Calculated properties

a-Ga-Zn-O (cation ratio Ga:Zn = 1:1), O atom (bonded to 2 Ga and 1 Zn; 3.11 Å from the defect) at an O vacancy (charge +2; the missing O was bonded to 2 Ga and 1 Zn; nearest metals Ga at 3.0 Å, Zn at 3.0 Å, Ga at 3.0 Å, Ga at 3.0 Å and Ga at 3.7 Å) by r²SCAN (remark: such values missed their lab check; a learned potential made the glass; includes a lasting rearrangement of the glass) => ¹⁷O C_Q 5.05 MHz, quadrupolar asymmetry parameter η_Q 0.18
product complex of the gas-phase ligand exchange Ir(acac)(cod) + Al(CH3)3 → Ir(CH3)(cod) + Al(acac)(CH3)2, singlet; acac: acetylacetonate, cod: 1,5-cyclooctadiene by ωB97X-D3(BJ) => S − ΣS(free reactants) at 298 K, 1 bar -204.8 J/(mol K), Ir–Al distance for the extra bond between the two reactants 2.39 Å, Mayer bond order of the additional Ir–Al bond between the two reactants 0.69, Ir–C distance for the extra bond between the two reactants 2.11 Å, Mayer bond order of the additional Ir–C bond between the two reactants 0.84, Hirshfeld group charge Q of the atoms originating from the first reactant 0.08 e
outward diffusion of S at the Ti(0001) surface, 1.9 S atoms/nm², from its most stable site 2.15 to 4.3 Å deep to that up to 2.15 Å deep by BEEF-vdW + harmonic transition-state theory on rescaled rev-vdW-DF2 geometries and vibrations (remark: not checked against measurements; magnetic, but relaxed without spin) => log10 k (k in s⁻¹) at 200 °C -3.9, log10 k (k in s⁻¹) at 300 °C -0.9, log10 k (k in s⁻¹) at 400 °C 1.1
clean GaP(001)-2×4 with mixed dimers, reaction Sb(CH3)3(g) → Sb(CH3)2* + CH3* (dissociative adsorption; Sb(CH3)2 goes to the P atom and CH3 to the Ga atom) at the two atoms of one dimer (bare Ga and bare P), 2.36 nm² cell by r²SCAN+rVV10 (remark: its k-points omit Γ, so the gap may be too wide) => position of the slab's highest filled level on the vacuum scale prior to the reaction step -4.89 eV, lowest unoccupied orbital energy of the unreacted slab on the vacuum scale -3.41 eV
Ir [Fm-3m, No. 225], step edge parallel to [1-10] between (110) terraces, stepped (3 3 -1) face without reconstruction, monolayer steps, 5.8 Å terrace width, 7-coordinate Ir atom counting bonds up to 3.25 Å by PBEsol => atomic shift from the bulk-truncated position perpendicular to the vicinal plane (positive toward the vacuum) -0.16 Å, mean signed deviation of bond lengths from their bulk values -2.4 %, centre of gravity of the occupied d states referenced to the Fermi energy -2.94 eV
rhombohedral Bi2Se3 [R-3m, No. 166], germanium on the selenium site (GeSe), 6c Wyckoff site, 3 Bi neighbors, mean distance 2.85 Å by HSE06 (remark: spin-orbit coupling matters here, and is left out; a charge may not be stable; this method missed its lab check) => E(0/2−) - E_VBM 0.72 eV, E_CBM - E(0/2−) 0.12 eV
baddeleyite-type HfO2, hydrogen–oxygen defect pair (H_i–O_i), μ_tot(q = 0) = 1 μB, μ_tot(q = -1) = 0 μB by r²SCAN + one-dimensional multiphonon theory with HSE06 coupling (remark: one charge is never the lowest (negative U); such values missed their lab check badly, and real capture can be far faster) => electron capture cross section by direct multiphonon emission at 300 K for the defect in charge state 0 4.2e-23 cm²
ZB AsGa, nitrogen–sulfur defect pair (NAs–SAs), charge 0, spin 1/2, about Cs symmetry, nucleus: S with 4 Ga at 2.42 to 2.72 Å, part of the defect, 2.72 Å from the atom with the most spin by r²SCAN on HSE06 geometries (remark: this charge is never the stable one; probably depends on the cell's size) => ³³S nuclear quadrupole coupling constant 7.49 MHz, local spin population from Voronoi analysis 0.052 electrons
the reaction RuF5* → RuF4* + F* on Ru/Si-terminated CsCl-type RuSi(110) precovered with 10.3 F per nm², 0.97 nm² cell by harmonic transition-state theory on optB88-vdW//rev-vdW-DF2 (remark: the same calculation in rev-vdW-DF2 missed its lab check on clean surfaces' barriers; the surface itself rearranges; the layer rearranges into a lower form than its reference; an adsorbed state may be short-lived; the layer has a lower arrangement that the search missed; counts from the reactant's rearranged layer; the top may be too high, as its layer is in a higher form than the reactant's; the search may have missed a lower arrangement of the layer; may include a further rebuilding of the surface; the layer is metastable; no saddle was found on the path; may be too fast, as any rise to the separated fragments isn't counted) => log₁₀ of the forward rate constant k_f (s⁻¹) at 200 °C 9.0, log₁₀ of the forward rate constant k_f (s⁻¹) at 300 °C 9.9, log₁₀ of the forward rate constant k_f (s⁻¹) at 400 °C 10.5
MoOCl4* → MoCl4* + O* on Mo(321) already carrying 5.4 × 10¹⁴ Al adatoms/cm², in-plane cell area 1.11 nm² by RPBE//rev-vdW-DF2 (remark: the clean surface's value is doubtful) => ΔE_TS relative to the clean surface (gas-phase reference for both) 1.76 eV
Al2O3/GaAs(001) stack (As-terminated substrate), As atom (bonded to 2 Ga at 2.43 to 2.48 Å and 1 Al at 2.65 Å; 0.0 Å from the defect's centre; 0.5 Å into the GaAs from the interface) at an As dangling bond (backed by two Ga) (charge -1; 0.5 Å into the GaAs from the interface) in a stack by HSE06 ΔSCF (remark: atoms' shifts narrowly missed their lab check; one small model of the interface) => As 3d binding energy minus its average over interior sites of the GaAs without the defect -0.97 eV
alpha-Al2O3 [R-3c], Ir on Al's site, charge -3, spin 1/2, about C1 symmetry, nucleus: O with 3 Al at 1.80 to 1.87 Å and 1 Ir at 2.25 Å, 2.25 Å from the atom with the most spin by DD-PBE0 on HSE06 geometries (remark: this charge is never the stable one) => isotropic ¹⁷O HFCC -80.6 MHz, anisotropic part b of the ¹⁷O hyperfine interaction (A∥ = a_iso + 2b) -14.6 MHz, local spin population from Voronoi analysis 0.086 electrons
reaction Mo(C6H6)* → Mo* + C6H6* on Mo/Si-terminated tetragonal MoSi2(110) by r²SCAN+rVV10//rev-vdW-DF2 (remark: the same calculation in rev-vdW-DF2 missed its lab check) => transition-state energy relative to the adsorbed reactant 2.14 eV
ruthenium deposition on the (10-11) face of ruthenium by thermal ALD with successive exposures to Ru(2,4-dimethylpentadienyl)(EtCp) and HCOOH, doses: 10 Pa for 2 s then 100 Pa for 10 s, with 5 s purges, dmpd: 2,4-dimethylpentadienyl by a mean-field microkinetic model on rev-vdW-DF2 (worse than guessing on published processes) (remark: this model missed its lab check; the model has no sink for the precursor's carbon, so any that stays limits growth; no sign that the precursor is stable; rests on which adsorbates are assumed to crowd each other; the precursor may go on decomposing, so the real window may end far lower; the film may be impure) => upper edge of the ALD window within the scanned range of 50 to 400 °C 400 °C
a-In-Ga-O (cation ratio In:Ga = 1:5), O atom (neighbours Ga at 1.85 Å (which has 4 O), Ga at 1.88 Å (4 O), Ga at 1.97 Å (4 O); 2.48 Å from the defect) at an O vacancy (charge +2; the missing O was bonded to 4 Ga; nearest metals Ga at 2.1 Å, Ga at 2.3 Å, Ga at 2.4 Å, Ga at 2.7 Å and Ga at 3.1 Å) by HSE06 on r²SCAN geometries (remark: such values missed their lab check; a learned potential made the glass; includes a lasting rearrangement of the glass) => ¹⁷O C_Q 7.00 MHz, quadrupolar asymmetry parameter η_Q 0.21
the reaction CF2C(OH)CHC(CF3)OH* → CF3C(O)CHC(CF2)OH* + H* on Al/Cu-terminated η2-CuAl(001) (axes b < c < a) by rev-vdW-DF2 => O-H bond length in the transition state (breaking bond) 1.36 Å, TS imaginary mode frequency with a frozen slab (absolute value) 1141 cm-1, net charge on the adsorbate at the saddle point (Bader partitioning) -2.24 e, ΔZPE‡ (forward) -0.20 eV
ZB InP, nitrogen–vacancy defect pair (NP–VP), charge 0, spin 1/2, about C1 symmetry, nucleus: P with 4 In at 2.54 to 2.58 Å, 6.64 Å from the atom with the most spin by PBEsol on HSE06 geometries (remark: this charge is never the stable one) => local spin population from Voronoi analysis 0.022 electrons
bare In0.5Ga0.5As(110), etch step *AsH2 + *AsH → *As + AsH3(g) (AsH3 forming from AsH2 and a neighbouring AsH; once the site has reacted with 3 HCl), 1.46 nm² cell by RPBE//r²SCAN+rVV10 (remark: not checked against measurements; a higher saddle may lie on the way; the alloy is an ordered stand-in; the initial surface may have a lower form; the product's form varies between like surfaces; the saddle covers only a later part of the step; the saddle covers only part of the step) => energy barrier for the back reaction from the adsorbed product complex 0.57 eV
transition state of the gas-phase protolysis Cu(P(CH3)3)(acac) + HCl → Cu(P(CH3)3)Cl + Hacac, singlet path; Hacac: acetylacetone (enol), acac: acetylacetonate by ωB97X-D3(BJ) => d(Cu–O) of the breaking bond 2.02 Å, Mayer bond order of the breaking Cu–O bond 0.53, d(H–Cl) of the breaking bond 1.81 Å, Mayer bond order of the breaking H–Cl bond 0.34, forming Cu–Cl bond length 2.87 Å, Cu–Cl Mayer bond order (forming bond) 0.16
SiO2(101) (α-cristobalite, 4.9 single silanols/nm²), reaction O-H* + Ge2H6 → O-GeH3* + GeH4 (first ligand exchange; GeH3 = germyl), in-plane supercell area of 1.63 nm² by transition-state theory on RPBE//r²SCAN+rVV10 (remark: r2SCAN+rVV10 missed its lab check on barriers) => base-10 logarithm of the forward reaction rate (s⁻¹ per vacant site) for the gaseous reactant at 1 Torr and 100 °C -27.9, base-10 logarithm of the forward reaction rate (s⁻¹ per vacant site) for the gaseous reactant at 1 Torr and 200 °C -21.8, base-10 logarithm of the forward reaction rate (s⁻¹ per vacant site) for the gaseous reactant at 1 Torr and 300 °C -17.8, base-10 logarithm of the forward reaction rate (s⁻¹ per vacant site) for the gaseous reactant at 1 Torr and 400 °C -15.0
interstitial H near the interface of amorphous HfO2 on amorphous In2O3, 2.3 Å into the amorphous In2O3 from interface 1, bonded to 1 O at charge +1, bonded to 2 In at charge -1 by HISS (remark: one site in one model; shallow levels aren't counted; includes a wider rearrangement of the stack) => stable charge state across the a-In2O3 band gap 1 e
initially bare MgO(100), then modified (O replaced by 2 F: 0.7 per nm²), recoil ejection of MgF2 from the surface, kick along the outward normal to the group MgF2 as a whole with ligands that it shared with its neighbours, which has 4 Mg-O and 5 F-Mg bonds to the surface and whose Mg lies 1.41 Å below the highest atom, 1.41 nm² cell at 0 K, one trajectory after a recoil of 11.7 eV by r²SCAN molecular dynamics => PE gain (t = 110.67 fs) 9.05 eV
O4SiZr [I41/amd, No. 141], vacancy–hydrogen defect pair (V_Zr–H_i), q = -1 by r²SCAN (remark: such values missed their lab check) => initial-state ΔBE(O 1s) vs. defect-free crystal (single atom at r = 1.5 Å from defect center) 0.63 eV, oxygen 1s initial-state core-level shift (CLS) in binding energy with respect to the pristine crystal, for the one atom with the lower value among 2 inequivalent types 2.1 Å from the center of the defect -1.50 eV, initial-state O 1s core-level shift (CLS, binding-energy scale) from pristine bulk for one atom in the shell 2.1 Å from the defect center, higher in value of the shell's 2 site classes -1.22 eV, oxygen 1s initial-state core-level shift (CLS) in binding energy with respect to the pristine crystal, for the one atom with the lower value among 2 inequivalent types 2.4 Å from the center of the defect -0.93 eV, initial-state O 1s core-level shift (CLS, binding-energy scale) from pristine bulk for one atom in the shell 2.4 Å from the defect center, higher in value of the shell's 2 site classes 1.88 eV, initial-state ΔBE(O 1s) vs. defect-free crystal (single atom at r = 2.6 Å from defect center) -1.00 eV
amorphous In2O3, 12 O atoms (those within 4 Å of the defect) at interstitial H (charge -1; as H on metal; nearest metals In at 1.9 Å, In at 2.0 Å, In at 2.8 Å, In at 3.3 Å and In at 3.6 Å) by r²SCAN (remark: not checked against measurements; a learned potential made the glass; usually not the lowest form at this charge; without the cell's charged background, about 0.2 eV higher per unit of positive charge) => average initial-state O 1s core-level binding energy shift relative to the same atoms in the defect-free structure -0.15 eV
[ReO2(C6H6O7)(OH)(H2O)] in water, distorted octahedral, singlet, ligand bound by 1 alcohol O and 1 carboxyl O, protonated at carboxyl O ×2; ligand, in any protonation state: citrate by ωB97M-V/SMD//B3LYP-D4 with no outer waters => HOMO energy -10.458 eV, lowest unoccupied MO energy (orbital may be spatially diffuse) -1.065 eV, solvation energy ΔE_solv in implicit solvent -147.0 kJ/mol, μ 9.70 D
amorphous GeSe2, one Ne atom, at one cell's lowest site, centred 3.33 Å from the nearest atom of the undisturbed glass, closest contact Ne to Se 3.34 Å by rev-vdW-DF2 on r²SCAN+rVV10 geometries (remark: not checked against measurements; a learned potential made the glass) => dissolution energy (referenced to the free gas, negative if favorable) -0.07 eV
cubic diamond (C), tungsten substitutional (WC), 1 × 10²⁰ cm⁻³ defects in the -1 charge state, 1 unpaired electron each, excluding scattering by free carriers by HSE06 (partly with r²SCAN force constants) + T-matrix and Boltzmann transport (remark: the same calculation in r2SCAN missed its lab check on dopants that give free carriers; leaves out scattering by the defect's spin or reorientation; rough, as its electronic state depends on the k-points; the force constants are rough) => lattice thermal conductivity κ_L at 200 K 451 W/mK, lattice thermal conductivity κ_L at 400 K 408 W/mK, lattice thermal conductivity κ_L at 600 K 390 W/mK
gas-phase dissociative ionization e⁻ + Si(CH2SiMe3)F3 → SiF3 + CH2SiMe3⁺ (rearranged) + 2 e⁻ by CCSD(T)//ωB97X-D3(BJ) (remark: not checked against measurements) => thermochemical threshold E_th(0 K) 10.95 eV
V_N + 2H defect close to the interface of Si3N4 on the polar faces of GaN, amorphous Si3N4 on GaN(0001) (Ga face), interface no. 1, 5.1 Å from the interface into the Si3N4 by r²SCAN (remark: one site in one model; the glass itself may hold the carrier; the passivant doesn't stay bonded at the defect; includes a wider rearrangement of the stack; the same calculation in HSE06 missed its lab check) => thermodynamic charge transition level ε(+3/+2) referenced to the GaN valence band maximum 0.77 eV, thermodynamic charge transition level ε(+2/+1) referenced to the GaN valence band maximum 1.42 eV
Al2Pt [Fm-3m, No. 225], one Ar atom captured by the Al monovacancy, argon with 4 Pt and 6 Al in its coordination shell by r²SCAN => net Bader charge of argon -0.11 e, Ar Bader volume 17.8 Å³
the aqueous cleavage of the W-O bond of WO2(OH)-OWO2OH (a cluster model of WO3) by HF2⁻, 6 further explicit waters, etchant at 1 mol/L, an alternative to the lowest path found, a path on which the metal first binds the new group by ωB97M-V/SMD//B3LYP-D4 (remark: this method missed its lab check; the metal has fewer neighbors than in many solids, so may react far more easily than its film; the metal may hold too few waters; ωB97M-V's barriers on metals are below measured ones; forms with a further bridge, which can be much lower, were left out) => free energy of activation ΔG_act (25 °C, max. rise from reactants or any prior minimum) 53.9 kJ/mol
a-La2O3/a-HfO2 interface with a nearby oxygen vacancy, site in the amorphous La2O3 film, 1.2 Å off interface 1, bonds to 1 hafnium and 3 lanthanum by HSE06 (remark: one site in one model; this method missed its lab check) => a_iso (177Hf, atom with the most spin, q = +1) 177.0 MHz